DFT results

[r²SCAN+rVV10] F-43m GaAs(110) on F-43m AlAs(110): valence offset (film less substrate) = 0.56 eV [experimental value: the interface of GaAs with AlAs: valence band offset = 0.45 eV (GaAs's edge is the higher)]
[r²SCAN with HSE06 band edges] largely disordered Tl3Tc/a-HfO2 interface, interfacial oxygen 2 nm⁻² (remark: a learned potential made the glass; doubtful): hole barrier = 3.534 eV
[r²SCAN+rVV10] trigonal Ca(OH)2(0001)/cubic TiC(100) interface (remark: this method missed its lab check): electronic permittivity of the film along the normal = 2.49
[r²SCAN+rVV10] cubic FeCo(110)/orthorhombic LaFeO3(100) interface (remark: this method failed a lab check: work of separation): work of separation = 1.91 J/m²
[r²SCAN+rVV10] hexagonal MoS2(0001)/trigonal CaZn2P2(0001) interface: work of separation = 0.41 J/m², shortest distance across = 2.88 Å, interface dipole = -0.01 eV
[DFT (r2SCAN)] V3Rh on Si(110): interface energy = 0.34 J/m²
[r²SCAN+rVV10 with HSE06 band edges] TiSi2(001) (Fddd)/orthorhombic SiS2(100) (remark: this method failed a lab check: a barrier's change between two metals on one substrate): electron barrier = 1.15 eV, hole barrier = 2.73 eV
[HSE06 + spin-orbit coupling] Si–Ge0.25Si0.75 heterointerface, pseudomorphic on Ge0.25Si0.75(110): electron barrier from the first layer into the second = 0.134 eV, hole barrier from the first layer into the second = -0.152 eV, calculated first layer's gap = 1.052 eV, calculated second layer's gap = 1.035 eV [experimental value: the interface of Si with Si0.75Ge0.25: conduction band offset = 0 eV (in size, film, strained, on unstrained Si (y = 0), error 60 meV, in situ x-ray photoemission), valence band offset = 180 meV (Si0.75Ge0.25's edge is the higher, film, strained, on unstrained Si (y = 0), error 60 meV, in situ x-ray photoemission)]
[r²SCAN+rVV10] Cmcm FeAl6(111) on P-3m1 La2O2S(0001): shortest distance across = 1.81 Å, interface dipole = 1.94 eV
[r²SCAN with hybrid band edges] a-Hf0.8B0.2O1.9–Si interface (remark: a learned potential made the glass; this method failed its lab check): electron barrier = 1.719 eV, hole barrier = 3.484 eV
[r²SCAN+rVV10 with HSE06 band edges] orthorhombic AgCu2PS4(010)/orthorhombic Y3TaO7(110) junction: valence offset (film less substrate) = 2.35 eV, conduction offset (film less substrate) = -0.22 eV
[r²SCAN+rVV10] hexagonal NbSe2(0001)/tetragonal CoSn2(110) interface: work of separation = 0.76 J/m², shortest distance across = 2.65 Å, contact potential = 1.25 eV
[r²SCAN with HSE06 band edges] interface between YCo3 and 4H-SiC(000-1) (remark: this method failed its lab check): electron barrier = 2.03 eV, hole barrier = 1.11 eV
[r²SCAN+rVV10] rhombohedral RbPrSe2(0001)/β-ZrMo2O8(20-1) interface: work of separation = 0.34 J/m², shortest distance across = 2.80 Å, interface dipole = -3.06 eV
[r²SCAN+rVV10] P63/mmc Hf(0001) on P-3m1 Ba3MgNb2O9(0001): shortest distance across = 2.08 Å, interface dipole = 3.58 eV
[r²SCAN+rVV10 with HSE06 band edges] trigonal ZrTe2(0001)/c-BN(110) (remark: this method failed a lab check: a barrier's change between two metals on one substrate): electron barrier = 3.00 eV, hole barrier = 2.79 eV